First-principles data

## indium gallium zinc oxide [No. 10], Mg-W pair (Mg_{Zn}–W_{In}), Ga and Zn ordered in rows, charge +1, spin 1, on the In site with 6 O at a mean 2.19 Å, about C1 symmetry, nucleus: Zn with 4 O at 1.96 to 2.04 Å, 3.55 Å from the atom with the most spin
DD-PBE0 on HSE06 geometries results
remark: sensitive to the k-mesh; the isotropic part lacks core polarization
isotropic ⁶⁷Zn hyperfine coupling a: 2.92 MHz
axial ⁶⁷Zn hyperfine coupling b (A∥ = a + 2b): 0.17 MHz

## α-gallium mononitride, Sc-Zn pair (Sc_{Ga}–Zn_{Ga}), charge 0, spin 1/2, about Cs symmetry, nucleus: Zn with 4 N at 1.97 to 2.22 Å, part of the defect, 2.22 Å from the atom with the most spin
DD-PBE0 on HSE06 geometries results
remark: the isotropic part lacks core polarization
isotropic ⁶⁷Zn hyperfine coupling a: -46.2 MHz
axial ⁶⁷Zn hyperfine coupling b (A∥ = a + 2b): 7.26 MHz

## monoclinic zirconium(IV) oxide [No. 14], substitutional Zn on the Zr site, charge -1, spin 1/2, about C1 symmetry, nucleus: Zn with 3 O at 2.00 to 2.05 Å, part of the defect, 2.6 Å from the atom with the most spin
HSE results
remark: this charge is never the stable one; the isotropic part lacks core polarization
isotropic ⁶⁷Zn hyperfine coupling a: -12.5 MHz
axial ⁶⁷Zn hyperfine coupling b (A∥ = a + 2b): 0.96 MHz

## B4 zinc monoxide, Li-vacancy pair (Li_{Zn}–V_{Zn}), charge -1, spin 1, about C1 symmetry, nucleus: Zn with 4 O at 1.90 to 2.02 Å, 3.92 Å from the atom with the most spin
r2SCAN on HSE06 geometries results
remark: the isotropic part lacks core polarization
isotropic ⁶⁷Zn hyperfine coupling a: -9.01 MHz
axial ⁶⁷Zn hyperfine coupling b (A∥ = a + 2b): -1.14 MHz